DFT results

surface reaction (CH3)3CNH2* → CH3C(CH2)(CH3)NH2* + H* over Ir(111) at a Me-amd coverage of 2.5 per nm², 1.61 nm² cell, Me-amd: N,N'-dimethylacetamidinate
functional: harmonic transition-state theory on r2SCAN+rVV10//rev-vdW-DF2
remark: the same calculation in rev-vdW-DF2 missed its lab check on clean surfaces' barriers; may be too fast, as any rise to the separated fragments isn't counted
log10 of the forward rate constant in s⁻¹ (200 °C): 6.2
log10 of the forward rate constant in s⁻¹ (300 °C): 7.3
log10 of the forward rate constant in s⁻¹ (400 °C): 8.1

reaction RuCp2* + O* → Ru(cyclo[CCHCHCHCH])(Cp)* + OH* on Ru(10-15) precovered with 8.9 O per nm², 1.69 nm² cell
functional: harmonic transition-state theory on rev-vdW-DF2
remark: this method missed its lab check on clean surfaces' barriers; the layer rearranges into a higher form than its reference, and a lower one may exist; an adsorbate's ring lies on the surface, and has nearly left its metal; the layer rearranges into a lower form than its reference; the layer has a lower arrangement that the search missed; the barrier may be far too high, as the path may not begin at the reactant's lowest pose; the search may have missed a lower arrangement of the layer; may be too fast, as any rise to the separated fragments isn't counted
log10 of the forward rate constant in s⁻¹ (200 °C, per site at unit coverages): -2.5
log10 of the forward rate constant in s⁻¹ (300 °C, per site at unit coverages): 0.2
log10 of the forward rate constant in s⁻¹ (400 °C, per site at unit coverages): 2.0

the reaction SiHN(CH3)2* → N(CH3)2* + SiH* on Co/Si-terminated CoSi2(110)
functional: harmonic transition-state theory on r2SCAN+rVV10//rev-vdW-DF2
remark: the same calculation in rev-vdW-DF2 missed its lab check on barriers
log10 of the forward rate constant in s⁻¹ (200 °C): 6.5
log10 of the forward rate constant in s⁻¹ (300 °C): 7.4
log10 of the forward rate constant in s⁻¹ (400 °C): 8.1
log10 of the backward rate constant in s⁻¹ (300 °C, per site at unit coverages): 0.4

dissociation of adsorbed CH3CH(CH3)OH to adsorbed CH3C(CH3)OH and H on Mo(110) with 2.3 preadsorbed acetylacetonate ligands per nm², 1.75 nm² cell, acac: acetylacetonate
functional: harmonic transition-state theory on r2SCAN+rVV10//rev-vdW-DF2
remark: the same calculation in rev-vdW-DF2 missed its lab check on clean surfaces' barriers; the layer has a lower arrangement that the search missed; the barrier may be too high, as the path starts above the reactants' lowest state; may be too fast, as any rise to the separated fragments isn't counted
log10 of the forward rate constant in s⁻¹ (200 °C): 2.7
log10 of the forward rate constant in s⁻¹ (300 °C): 4.5
log10 of the forward rate constant in s⁻¹ (400 °C): 5.8
log10 of the reaction probability per collision from the gas (300 °C, if the layer doesn't block it): -6.0

elementary step CH2N* + * → CH2* + N* on Ni2Al3(10-11) with Al termination
functional: harmonic transition-state theory on RPBE//rev-vdW-DF2
remark: a structure isn't fully relaxed
log10 of the forward rate constant in s⁻¹ (200 °C): 3.3
log10 of the forward rate constant in s⁻¹ (300 °C): 5.1
log10 of the forward rate constant in s⁻¹ (400 °C): 6.5
log10 of the backward rate constant in s⁻¹ (300 °C, per site at unit coverages): -6.5

elementary step SiClI2* → SiClI* + I* on the Si-terminated (210) surface of HfSi (cell with b < c < a)
functional: harmonic transition-state theory on RPBE//rev-vdW-DF2
log10 of the forward rate constant in s⁻¹ (200 °C): 11.9
log10 of the forward rate constant in s⁻¹ (300 °C): 12.0
log10 of the forward rate constant in s⁻¹ (400 °C): 12.1
log10 of the backward rate constant in s⁻¹ (300 °C, per site at unit coverages): 9.9

reaction Rh(acac)(cod)* → Rh(cod)* + acac* on Rh(111) precovered with 5.7 CO per nm², 1.57 nm² cell, acac: acetylacetonate, cod: 1,5-cyclooctadiene
functional: harmonic transition-state theory on RPBE//rev-vdW-DF2
remark: DFT didn't follow the whole path; may be too fast, as any rise to the separated fragments isn't counted; the reactant is unbound in this method, so this means little
log10 of the forward rate constant in s⁻¹ (200 °C): 13.0
log10 of the forward rate constant in s⁻¹ (300 °C): 13.1
log10 of the forward rate constant in s⁻¹ (400 °C): 13.1

reaction of adsorbed Si2H6 with adsorbed fluorine to form adsorbed SiH3SiH2 and adsorbed HF on Mo/Si-terminated tetragonal MoSi2(110)
functional: harmonic transition-state theory on optB88-vdW//rev-vdW-DF2
remark: the same calculation in rev-vdW-DF2 missed its lab check on barriers; an adsorbate has partly split
log10 of the forward rate constant in s⁻¹ (200 °C, per site at unit coverages): 1.8
log10 of the forward rate constant in s⁻¹ (300 °C, per site at unit coverages): 3.7
log10 of the forward rate constant in s⁻¹ (400 °C, per site at unit coverages): 5.1
log10 of the backward rate constant in s⁻¹ (300 °C, per site at unit coverages): 10.1

elementary step SiH3CH3* → SiH2CH3* + H* on CoSi(100) (Co/Si termination, Cl precoverage 8.5 nm⁻²), 1.17 nm² cell
functional: harmonic transition-state theory on RPBE//rev-vdW-DF2
remark: the surface itself rearranges; the reactant is unbound in this method, so this means little
log10 of the forward rate constant in s⁻¹ (200 °C): -9.1
log10 of the forward rate constant in s⁻¹ (300 °C): -5.7
log10 of the forward rate constant in s⁻¹ (400 °C): -3.4

SiH3N(CH3)2* dissociation to SiH2N(CH3)2* and H* on the Ni/Si-terminated NiSi(111) surface at a preadsorbed N(CH3)2 coverage of 3.5 nm⁻², 1.16 nm² cell
functional: harmonic transition-state theory on rev-vdW-DF2
remark: this method missed its lab check on clean surfaces' barriers; an adsorbed state may be short-lived; the barrier may be far too high, as the path may not begin at the reactant's lowest pose; getting through the layer probably has a higher barrier; may be too fast, as any rise to the separated fragments isn't counted
log10 of the forward rate constant in s⁻¹ (200 °C): 6.3
log10 of the forward rate constant in s⁻¹ (300 °C): 7.1
log10 of the forward rate constant in s⁻¹ (400 °C): 7.7

Al–Me-amd bond scission in Al(Me-amd)(C2H5)* to Al(C2H5)* + Me-amd* on the Al/Ru-terminated RuAl(110) slab, Me-amd: N,N'-dimethylacetamidinate
functional: harmonic transition-state theory on RPBE//rev-vdW-DF2
log10 of the forward rate constant in s⁻¹ (200 °C): 4.2
log10 of the forward rate constant in s⁻¹ (300 °C): 5.4
log10 of the forward rate constant in s⁻¹ (400 °C): 6.2
log10 of the backward rate constant in s⁻¹ (300 °C, per site at unit coverages): 3.8

elementary step Al(C2H5)3I* → Al(C2H5)3* + I* on the Al/Cu-terminated θ-CuAl2(101) surface
functional: harmonic transition-state theory on RPBE//rev-vdW-DF2
remark: only an estimate, as no saddle converged
log10 of the forward rate constant in s⁻¹ (200 °C): 11.6
log10 of the forward rate constant in s⁻¹ (300 °C): 11.8
log10 of the forward rate constant in s⁻¹ (400 °C): 11.9
log10 of the backward rate constant in s⁻¹ (300 °C, per site at unit coverages): 10.2